* AgCuF$_{6}$ (R$\bar{3}$, No. 148): HSE06 calculated band gap E$_{g}$ 2.5 eV
* Sr$_{2}$Cd$_{4}$AlInSi$_{2}$ (C2, No. 5), P = 1.5 GPa: PBEsol volume 23 A^3/atom
* Sn$_{5}$GeAs$_{6}$ (Cm, No. 8): optB88-vdW ΔH$_{f}$ 0.0 eV atom⁻¹
* FeRhCoSi (F$\bar{4}$3m, No. 216), under uniaxial strain of +2% in the [001] direction, other dimensions fixed: LDA density of states N(E) averaged over approximately E$_{F}$ ± 0.2 eV 1.494 states/eV per atom, average band velocity magnitude at E$_{F}$ 1.893 10⁵ m/s, spin polarization P close to the Fermi level -68.43 %, largest single-site spin moment (m$_{max}$) 2.763 μ_B
* V$_{3}$Mo (Cmcm, No. 63): r²SCAN a 6.047 Å, unit-cell edge length b 8.474 Å, length of lattice vector c 4.307 Å, density 7.486 g/cm^3, average distance from each atom to its closest neighbor 2.560 Å
* K2Pb2S3 (C2/m): r²SCAN a 14.21 Å, unit-cell edge length b 4.375 Å, length of lattice vector c 7.607 Å, density 4.245 g/cm^3, average distance from each atom to its closest neighbor 2.809 Å, lattice parameter β (conventional cell) 103.0 deg
* Ni$_{6}$GeSi$_{2}$ (P$\bar{6}$2m, No. 189): SevenNet-0 (machine-learned potential) wavenumber of the lowest-lying optical phonon at the Brillouin zone centre (negative if imaginary) 107.4 cm-1
* Ti$_{4}$Al$_{3}$ (P6/mmm, No. 191): HSEsol density of states N(E) averaged over approximately E$_{F}$ ± 0.2 eV 0.408 states/eV per atom